{"compound": "RbCr2BrCl4", "space_group": "P4/mmm, tetragonal", "method": "GGA-PBE", "total magnetic moment per atom [μB per atom]": 0.00}
{"compound": "VFe", "space_group": "Pm-3m, cubic", "method": "r²SCAN", "total magnetic moment per atom [μB per atom]": 0.40, "experiment": "saturation moment per atom = 0.49 μB (CuZn type, 0 K, ordered state)"}
{"compound": "EuBeF4", "space_group": "I41/amd", "method": "r²SCAN", "remark": "the magnetic order is undecided", "total magnetic moment per atom [μB per atom]": 1.17}
{"compound": "Na2Cu4Te3", "space_group": "P-3m1, trigonal", "method": "r²SCAN", "total magnetic moment per atom [μB per atom]": 0.00}
{"compound": "BaIn2", "space_group": "Imma, orthorhombic", "method": "GGA-PBEsol", "total magnetic moment per atom [μB per atom]": 0.00}
{"compound": "LiGaO2", "space_group": "Fd-3m, cubic", "method": "r²SCAN", "total magnetic moment per atom [μB per atom]": 0.00}
{"compound": "CrGeNbO6", "space_group": "P42nm, tetragonal", "method": "r²SCAN+U", "total magnetic moment per atom [μB per atom]": 0.00}
{"compound": "Li2VO2", "space_group": "P-3m1, trigonal", "method": "r²SCAN+rVV10", "total magnetic moment per atom [μB per atom]": 0.00}
{"compound": "Ge2ON2", "space_group": "Cmc21, orthorhombic", "method": "r²SCAN", "total magnetic moment per atom [μB per atom]": 0.00}
{"compound": "PdGeTeO6", "space_group": "C2", "method": "r²SCAN", "total magnetic moment per atom [μB per atom]": 0.00}
{"compound": "ordered Mg0.75Cd0.25Se", "space_group": "I-42m, tetragonal", "method": "HSEsol", "total magnetic moment per atom [μB per atom]": 0.00}
{"compound": "PuCrH9", "space_group": "P-6m2, hexagonal", "method": "r²SCAN", "total magnetic moment per atom [μB per atom]": 0.00}
{"compound": "RbLiMoO4", "space_group": "P63, hexagonal", "method": "GGA-PBE", "total magnetic moment per atom [μB per atom]": 0.00}
{"compound": "Lu2Cr2O7", "space_group": "P41212, tetragonal", "method": "r²SCAN+U", "remark": "the magnetic order is undecided", "total magnetic moment per atom [μB per atom]": 0.36}
{"compound": "DyNiO3", "space_group": "P21/c", "method": "r²SCAN+U", "remark": "4f moments left out", "total magnetic moment per atom [μB per atom]": 0.20}
{"compound": "Cs2CoAs2", "space_group": "Amm2, orthorhombic", "method": "r²SCAN+rVV10", "total magnetic moment per atom [μB per atom]": 0.00}
{"compound": "Ag2PdCl4", "space_group": "C2/m, monoclinic", "method": "HSEsol", "total magnetic moment per atom [μB per atom]": 0.00}
{"compound": "Li2BaPb", "space_group": "Pmmn, orthorhombic", "method": "r²SCAN", "total magnetic moment per atom [μB per atom]": 0.00}
{"compound": "TlMnTe2", "space_group": "P63/mmc, hexagonal", "method": "r²SCAN", "total magnetic moment per atom [μB per atom]": 1.01}
{"compound": "Ti2Ni2Sn", "space_group": "P42/mnm, tetragonal", "method": "r²SCAN", "total magnetic moment per atom [μB per atom]": 0.00}
{"compound": "Ga2SnAs2Se", "space_group": "R3m, rhombohedral", "method": "r²SCAN", "total magnetic moment per atom [μB per atom]": 0.00}
{"compound": "CuV2O6", "space_group": "P4/mmm", "method": "r²SCAN", "remark": "the magnetic order is undecided", "total magnetic moment per atom [μB per atom]": 0.11}
{"compound": "KCdAs", "space_group": "P-6m2", "method": "r²SCAN", "total magnetic moment per atom [μB per atom]": 0.00}
{"compound": "NaAg2F6", "space_group": "C2/c, monoclinic", "method": "r²SCAN", "total magnetic moment per atom [μB per atom]": 0.00}